DFT-LDA predicts that SrAu5 (P6/mmm) has a lowest zone-center optical phonon frequency (negative if imaginary) of 39.31 1/cm.

HSE06 hybrid DFT predicts that L12 ZrRh3 has a lowest zone-center optical phonon frequency (negative if imaginary) of 162.8 1/cm.

GGA-PBEsol gives Sn3InO (Pm-3m) a lowest zone-center optical phonon frequency (negative if imaginary) of -163.9 1/cm.

MACE-MPA-0+D3(BJ) (machine-learned potential) gives Al2ZnSnN4 (Pm) a lowest zone-center optical phonon frequency (negative if imaginary) of 102.5 1/cm.